Calculated properties

[DFT (r2SCAN)] TaAl3 (tantalum trialuminide) (space group I4/mmm), D022 structure, under a constant hydrostatic pressure of 4 GPa, in shear on (001) along [010], other stresses relaxed, stress and strain counted from the hydrostatic state (remark: past the first instability in r2SCAN): enthalpy per atom relative to the unsheared state at a shear strain of 24.5% = 289.6 meV atom⁻¹, enthalpy per atom relative to the unsheared state at a shear strain of 28% = 355.8 meV atom⁻¹, enthalpy per atom relative to the unsheared state at a shear strain of 30% = 392.8 meV atom⁻¹, enthalpy per atom relative to the unsheared state at a shear strain of 31.5% = 421.4 meV atom⁻¹, enthalpy per atom relative to the unsheared state at a shear strain of 32.4% = 435.0 meV atom⁻¹, enthalpy per atom relative to the unsheared state at a shear strain of 33.2% = 444.2 meV atom⁻¹